formula & symmetry & theory & result \\
\hline
PdSiC & F-43m & PBEsol & volume 13.1 Å³ per atom \\
GaAlPSb & I212121 & WC & CBM effective mass 0.08 mₑ \\